Calculated properties

Calculations on the Os$_\text{Mg}$ defect in magnesium oxide (charge -1, spin 1/2, about D4h symmetry) with r2SCAN on HSE06 geometries yield a total spin-up minus spin-down population of the Mg atoms of 0.06 electrons, a total spin-up minus spin-down population of the O atoms of 0.26 electrons and a total spin-up minus spin-down population of the Os atoms of 0.68 electrons.